Calculated properties

Formula & Space group & Case & Theory & Remark & Lowest phonon scattering resonance frequency (sharp or broad) from phase-shift analysis [THz] \\
\hline
cubic boron phosphide & - & As$_\text{P}$ center, uncharged & HSE06 (partly with r2SCAN force constants) + T-matrix & not checked against measurements & 6.3 \\
rutile tin dioxide & No. 136 & W$_\text{Sn}$ center, charge state +2 & r2SCAN + T-matrix & not checked against measurements; the defect's scattering is probably a little low; a charged defect's resonance can depend on the cell's size; the change in the bonds probably reaches beyond the atoms calculated & 2.2 \\
alpha-aluminum oxide & - & F$_\text{O}$ center, charge state +1 & r2SCAN + T-matrix & not checked against measurements; the defect's scattering is probably a little low; a charged defect's resonance can depend on the cell's size & 8.2 \\
4H-silicon carbide & - & Sn$_\text{C}$ center, 4H, C(h) site, q = +2 & r2SCAN + T-matrix & not checked against measurements; the defect's scattering is probably a little low; a charged defect's resonance can depend on the cell's size; rough, as its electronic state depends on the k-points & 2.9 \\
beta-Ga2O3 & C2/m & Si on Ga's site, tetrahedral Ga site, charge +1 & HSE06 (partly with r2SCAN force constants) + T-matrix & not checked against measurements; the defect's scattering is probably a little low; a charged defect's resonance can depend on the cell's size & 5.8 \\
w-aluminum nitride & - & Ce$_\text{Al}$ center, charge state +1 & PBEsol (partly with r2SCAN force constants) + T-matrix & not checked against measurements; the defect's scattering is probably a little low; a charged defect's resonance can depend on the cell's size & 2.4 \\
diamond cubic silicon & No. 227 & Au$_\text{i}$ center, charge state +1 & r2SCAN + T-matrix & not checked against measurements; rough, as an atom is too loosely held to be harmonic & 0.87 \\
bromellite (beryllium oxide) & - & C$_\text{Be}$ center, charge state +2 & HSE06 (partly with r2SCAN force constants) + T-matrix & not checked against measurements; the defect's scattering is probably a little low; a charged defect's resonance can depend on the cell's size & 13 \\
periclase (magnesium oxide) & - & P$_\text{Mg}$ center, charge state +3 & HSE06 (partly with r2SCAN force constants) + T-matrix & not checked against measurements; the defect's scattering is probably a little low; a charged defect's resonance can depend on the cell's size & 11 \\
monoclinic hafnia & No. 14 & V_O, threefold-coordinated O site, +2 charge state & r2SCAN + T-matrix & not checked against measurements; the defect's scattering is probably a little low; a charged defect's resonance can depend on the cell's size; the host's anharmonic force constants fit less well than usual; a lower structure may have been missed; this charge state may not be the stable one & 5.3 \\
hexagonal gallium nitride & - & Se$_\text{N}$ center, charge state +1 & HSE06 (partly with r2SCAN force constants) + T-matrix & not checked against measurements; the defect's scattering is probably a little low; a charged defect's resonance can depend on the cell's size & 3.4 \\
cubic C (carbon) & No. 227 & Te$_\text{C}$ center, charge state +1, 1 unpaired electron & r2SCAN + T-matrix & not checked against measurements; leaves out scattering by the defect's spin or reorientation & 5.0 \\
bixbyite indium(III) oxide & - & As$_\text{i}$ center, charge state +3 & HSE06 (partly with r2SCAN force constants) + T-matrix & not checked against measurements; the defect's scattering is probably a little low; a charged defect's resonance can depend on the cell's size; rough, as an atom is too loosely held to be harmonic & 0.41 \\
wurtzite zinc oxide & - & Ni$_\text{i}$ center, net charge: +2, number of unpaired electrons: 2 & r2SCAN + T-matrix & not checked against measurements; the defect's scattering is probably a little low; a charged defect's resonance can depend on the cell's size; leaves out scattering by the defect's spin or reorientation & 2.2 \\
c-boron nitride & - & zinc at the boron position, net charge: +1, number of unpaired electrons: 2 & r2SCAN + T-matrix & not checked against measurements; the defect's scattering is probably a little low; a charged defect's resonance can depend on the cell's size; leaves out scattering by the defect's spin or reorientation; rough, as its spin state depends on the k-points; sensitive to a small gap between the defect's levels & 6.4 \\